rev-vdW-DF2 run on Sn2SSe [Pmn21], -1% uniaxial strain along [001] (remark: doubtful) finished: mean electron effective mass = 0.23 electron masses
GGA-PBE run on ZrTiSi2 [Pmc21], +2% uniaxial strain along [001], other dimensions held finished: density of states within about 0.2 eV of the Fermi level = 0.322 states/eV per atom
GGA-PBEsol run on SnSiO4 [C2221], -2% biaxial strain in the (001) plane finished: energy relative to the unstrained cell = 1.223 meV/atom, mean in-plane stress, positive in tension = -0.386 GPa
MACE-MPA-0 (machine-learned potential) run on ordered RbTa0.5Nb0.5O3 [Fm-3m] finished: shear modulus (Hill average) = 113.0 GPa, Young's modulus (Hill average) = 277.0 GPa, elastic constant C11 = 344.6 GPa, elastic constant C12 = 80.79 GPa, elastic constant C44 = 101.8 GPa, Poisson's ratio (Hill average) = 0.226
revPBE run on Hf3Mo3C2N4 [P3m1], +1.5% biaxial strain in the (11-20) plane finished: density of states within about 0.4 eV of the Fermi level = 0.405 states/eV per atom
MS2 run on Ga2NP [P3m1], lattice fixed to that of Al2NP finished: density of states within about 0.2 eV of the Fermi level = 0.062 states/eV per atom
GGA-PBE run on Ba2Mn2Sb3Bi [I4mm], (001) biaxial strain, ε = +3% finished: largest spin moment on one atom = 3.867 μB, energy relative to the unstrained cell = 11.55 meV/atom, mean in-plane stress, positive in tension = 1.913 GPa
WC run on CdMnS2 [R3m] (remark: not the ground state) finished: net magnetic moment = 1.25 μB per atom